HgPbS2 [P-4m2], at 1 GPa by N12 → lowest zone-center optical phonon frequency (negative if imaginary) 28.50 cm^-1
Zr2MgN [R3m] by PET-OMat-S (machine-learned potential) → lowest zone-center optical phonon frequency (negative if imaginary) 120.6 cm^-1
CaIn3 [Pm-3m] by HSE06 → lowest zone-center optical phonon frequency (negative if imaginary) 74.06 cm^-1
MgCa2F6 [P-31m], -3% uniaxial strain along [0001] by PBEsol → lowest zone-center optical phonon frequency (negative if imaginary) -74.81 cm^-1, ⟨ε∞⟩ 2.198, n∞ (orientational average) 1.483, birefringence (ne − no) -0.049
CdHg2Zn2Se5 [R3m], +2.4% biaxial strain in the (0001) plane by r2SCAN → lowest zone-center optical phonon frequency (negative if imaginary) 18.31 cm^-1
Ga4V2Hf [I4/mmm] by HSE06 → lowest zone-center optical phonon frequency (negative if imaginary) 99.15 cm^-1
antiperovskite Mn4N, at p = 6 GPa by MACE-MPA-0 (machine-learned potential) → lowest zone-center optical phonon frequency (negative if imaginary) 132.5 cm^-1
ReRb2CsO4 [I-4], (001)-plane biaxial strain: +2.4%, cell clamped out of plane by r2SCAN → lowest zone-center optical phonon frequency (negative if imaginary) 51.23 cm^-1, ⟨ε∞⟩ 2.979, n∞ (orientational average) 1.726, birefringence (ne − no) -0.044
GeBiTe2Se [C2] by LDA → lowest zone-center optical phonon frequency (negative if imaginary) 21.41 cm^-1
ZrSnPtS6 [P3m1], +2.25% shear strain between [1-100] and [0001] by HSE06+D3(BJ) → lowest zone-center optical phonon frequency (negative if imaginary) 27.03 cm^-1
WVNb [P-3m1] by HISS (remark: doubtful: it relaxed to a cell whose proportions differ from the given one's by over 8%) → lowest zone-center optical phonon frequency (negative if imaginary) 128.6 cm^-1
ZrIrSb [F-43m] by LDA → lowest zone-center optical phonon frequency (negative if imaginary) 176.2 cm^-1